First-principles data

Within r2SCAN, a neutral Cl-on-Se antisite in a sheet of ScSeCl (36-atom cell) is found to have an E_vac − E_F of 4.57 eV. Within SCAN+rVV10, InCuY4 (010) in P21/m, No. 11 (13.9 Å thick) (remark: doubtful: it includes the strain energy of another functional's geometry) is found to have a surface formation energy of 1.29 J m⁻². Within PBEsol, neutral interstitial H in FeMnSi2 in P21, No. 4 (32-atom cell, μ_i = μ_i(pure element)) is found to have a defect formation enthalpy ΔH_f of 0.24 eV. zirconium diselenide in R-3m, No. 166 was studied in TASK, where its harmonic average of the effective mass of holes over crystal directions equals 0.324 m₀. Within LDA, a neutral As vacancy (site 7 of 8) in Ga3AlAs4 in R3m (48-atom cell, from the pure elements) (remark: doubtful: it includes the strain energy of another functional's geometry) is found to have a defect formation enthalpy ΔH_f of 3.48 eV. Within r2SCAN+D4, a Na substitutional on Bi in Bi2Si3O9 in P63/m, No. 176 (substituted fraction x = 1/4) is found to have a substitutional energy of 2.64 eV. Neutral interstitial O in Au2ScY2 in P4/mbm, No. 127 (30-site supercell) was studied in HSE06, where its D(E) averaged from about 0.4 eV below to about 0.4 eV above E_F equals 0.844 states/eV per atom. Ga2AgPd6 in Fmmm, No. 69 was studied in optB88-vdW (remark: doubtful: it includes the strain energy of another functional's geometry), where its enthalpy of formation equals -0.37 eV/atom. A (110)-oriented slab of TiWO4 (thickness ≈ 7 Å, indexed as {100} in the underlying tetragonal cell, Se substituted for the outermost O) was studied in optPBE-vdW, where its IP equals 5.40 eV. Within MACE-MPA-0 (machine-learned potential), Pt5NiGe4 in Amm2 is found to have a lowest Γ-point phonon frequency excluding acoustic modes (imaginary reported as negative) of 36.91 cm^-1. Within PBEsol, a neutral Cu-on-Sc antisite defect in Al3Cu2CoZrSc2 in Amm2, No. 38 (36-site supercell) is found to have a D(E) averaged from about 0.4 eV below to about 0.4 eV above E_F of 0.804 states/eV per atom. A neutral vacant In site (11-fold site) in In5CoSc in P4/mmm, No. 123 (28-site supercell) was studied in r2SCAN, where its D(E) averaged from about 0.4 eV below to about 0.4 eV above E_F equals 0.454 states/eV per atom. Within r2SCAN+D4, a 2D sheet of Zn2CdSe3 in P21/m, No. 11 (1 layer thick) is found to have a cleavage energy E_cl of 0.29 J m⁻². Within HISS, orthorhombic tungsten diphosphide (100) (6.3 Å thick) (remark: doubtful) is found to have a calculated lowest direct bandgap of 0.375 eV. Within PET-OMat-S (machine-learned potential), a neutral Mn-on-Ti antisite defect in TiMnInS3 in Cmcm, No. 63 (36-atom cell, μ_i = μ_i(pure element)) (remark: not the ground state) is found to have a defect formation enthalpy ΔH_f of 2.43 eV. A Sb substitutional on Pb in Cd3PbSSe3 in Pmm2, No. 25 (substituted fraction x = 1/4) was studied in CAM-B3LYP, where its calculated max. energy gap near E_F equals 3.734 eV, its calculated energy gap between occupied and unoccupied states equals 3.734 eV, its total magnetization of the cell equals 1 Bohr magnetons and its maximum spin magnetic moment on a single atom equals 0.356 Bohr magnetons. CuAsSe (100) in Pnma, No. 62 (11.6 Å thick) was studied in r2SCAN+SOC, where its IP equals 4.42 eV. Cu2GeS2Se in Imm2 was studied in PBEsol, where its lowest Γ-point phonon frequency excluding acoustic modes (imaginary reported as negative) equals 67.54 cm^-1. The (11-20) surface of MnRhAs in P63mc (6.0 Å film) was studied in HSE06, where its D(E) averaged from about 0.2 eV below to about 0.2 eV above E_F equals 0.382 states/eV per atom, its spin polarisation in the vicinity of the Fermi level equals 10.46 % and its maximum spin magnetic moment on a single atom equals 4.243 Bohr magnetons. Within PET-OMAD-S (machine-learned potential), WV3Ta2 in R-3m, No. 166 is found to have an average volume per atom of 15.2 Å³/atom. Sc3O in R-3c, No. 167 was studied in SG4, where its D(E) averaged from about 0.2 eV below to about 0.2 eV above E_F equals 1.132 states/eV per atom. Within HSE06, Ge substituting for Al (11-fold site) in CrPt2Al4 in C2/m (1 in 24) is found to have a D(E) averaged from about 0.4 eV below to about 0.4 eV above E_F of 0.148 states/eV per atom, a total magnetization of the cell of 0.053 Bohr magnetons and a maximum spin magnetic moment on a single atom of 3.553 Bohr magnetons. Within vdW-DF-C09, Ni5CoFe5Mn in P4mm, No. 99 is found to have a D(E) averaged from about 0.4 eV below to about 0.4 eV above E_F of 0.996 states/eV per atom, a spin polarisation in the vicinity of the Fermi level of -5.82 % and a maximum spin magnetic moment on a single atom of 2.498 Bohr magnetons. Ag4Au4Pd (001) in I4/mmm, No. 139 (8.0 Å thick) was studied in r2SCAN, where its surface formation energy equals 1.14 J m⁻². Within HSE03, Pt substituting for Ir (site 2 of 2) in RuIr3 in I4/mmm (1 in 24) is found to have a D(E) averaged from about 0.4 eV below to about 0.4 eV above E_F of 0.724 states/eV per atom. Within MACE-MPA-0 (machine-learned potential), a neutral Ti vacancy (11-fold site) in Ti5Ge3 in Fmmm (32-atom cell, Ti-rich) is found to have a defect formation enthalpy ΔH_f of 2.56 eV. Within r2SCAN, S substituting for O in a sheet of Sr2ZnO2I2 (1 in 8) is found to have an IP of 5.34 eV. Within r2SCAN+rVV10, a neutral W vacancy (site 2 of 3) in NbW3Se7Te in P3m1 (48-atom cell, from the pure elements) is found to have a defect formation enthalpy ΔH_f of 3.20 eV. Within HSE06, AlAg2Au5 (100) in Pbam, No. 55 (14.0 Å thick) is found to have an E_vac − E_F of 4.53 eV. Within PBEsol+DMFT, GaNiFe2 in P4/mmm, No. 123 is found to have a largest long-lived d-shell local moment in the paramagnetic state of 1.847 Bohr magnetons and a highest instantaneous on-site magnetic moment of the d electrons of 2.352 Bohr magnetons. Within PET-OMAD-S (machine-learned potential), Ga3Y (111) in Pm-3m, No. 221 (7.3 Å thick) is found to have a surface formation energy of 0.99 J m⁻². Within PET-OMAD-S (machine-learned potential), an Au substitutional on Pb (site 1 of 2) in Pb4MgS5 in C2/m, No. 12 (substituted fraction x = 1/12) is found to have a substitutional energy of 1.63 eV.